r2SCAN on r2SCAN+rVV10 geometries run on H-terminated Si(100)-(2×1) (one H per dimer atom), surface Si atom (bonded to 4 Si, and to Co of the adsorbate; 1.3 Å below the adsorbate-free surface's top heavy atom) beside the adsorbed product of the step Si-H* + CoCp(CO)2 → Si-Co(CO)2* + CpH, coverage 0.85 per nm² (remark: the product may have lower forms) finished: Bader effective charge of silicon in the ground state = -0.14 e, Si Bader charge (core-hole state, incl. hole charge) = -1.42 e